First-principles data

We ran HSE06 on hexagonal Mn$_{3}$Ge (-2.25% strain along the [0001] axis, no transverse cell relaxation) and found that its net spin moment is 3.1 μ_B/atom. Experimentally, unstrained Mn3Ge (D0_22, I4/mmm) has a saturation moment per atom of 0.23 μB (298 K, composition Mn3.4Ge).
When Ti$_{3}$Nb$_{2}$Pd [P4/mmm] is calculated with BEEF-vdW, the V/N is 17 Å³/atom.
When ThSiSe [I4/mmm] is calculated with HSE06, the V/N is 23 Å³/atom.
When SrAg2Se2 [P-3m1] is calculated with LDA, the V/N is 23 Å³/atom.
We ran HSE06 on AgInI$_{4}$ [I$\bar{4}$] (at 3 gigapascals) and found that its theoretical E$_{g}$^dir is 2.542 eV.
We ran r²SCAN on Sr$_{2}$Ge [Fm$\bar{3}$m] and found that its hole conductivity effective mass (directional harmonic mean) is 0.622 m_e, its shear modulus (VRH average) is 19.25 GPa, its isotropic Young's modulus in the Voigt–Reuss–Hill (VRH) scheme is 47.59 GPa, its C11 is 68.78 GPa and its C12 is 10.65 GPa.
When SrRhAl$_{4}$Si$_{2}$ [P4/mmm] is calculated with HSE06 (remark: doubtful: it includes the strain energy of another functional's geometry), the ΔH$_{f}$ is -0.6 eV atom⁻¹.
We ran HSE06 on LaCdAsO [P4/nmm] (remark: without LO-TO splitting) and found that its highest optical phonon frequency at Γ is 403 cm-1.
When LaCuP$_{2}$ [I$\bar{4}$m2] (lattice fixed to that of YCuP$_{2}$) is calculated with PBEsol, the N(E) within ~0.2 eV of E$_{F}$ is 0.231 states/eV per atom and the mean Fermi speed is 4.695 10⁵ m/s.
When Ga$_{4}$BAs$_{5}$ [R3m] (uniaxial [11$\bar{2}$0] strain of +1%) is calculated with HSE06, the theoretical E$_{g}$^dir is 0.572 eV, the strain energy E$_{s}$ is 0.851 meV/atom and the stress along the uniaxial loading direction (positive for tension) is 1.291 GPa.
When Na$_{2}$InYIBr$_{5}$ [P1] is calculated with r²SCAN, the ΔH$_{f}$ is -1.8 eV atom⁻¹.
When Li$_{2}$TeBr$_{6}$ [R$\bar{3}$] is calculated with r²SCAN+D3(BJ), the V/N is 27 Å³/atom.
When L12 Ni$_{3}$Ge is calculated with mBEEF, the N(E) within ~0.4 eV of E$_{F}$ is 0.627 states/eV per atom.
When PtS [P42/mmc] (-0.5% uniaxial strain along [100]) is calculated with WC (remark: without LO-TO splitting), the highest optical phonon frequency at Γ is 473 cm-1.
We ran LDA on MoGe [Cmcm] and found that its N(E) within ~0.2 eV of E$_{F}$ is 0.597 states/eV per atom and its mean Fermi speed is 3.590 10⁵ m/s.
We ran MACE-MPA-0 (machine-learned potential) on TaRhRu2 [I-4m2] and found that its V/N is 15 Å³/atom.